Calculated properties

Th2Rh3Sn5 [Cmc21]
functional: PBEsol+DMFT at 600 K with a fixed double counting
magnetic ions' share of the states at the poorer edge of the gap by DMFT, taken as 0 if there is no gap or a wide band sets it: 0.00 %

CsLi2Sb [Fm-3m]
functional: HSE06
calculated band gap: 1.22 eV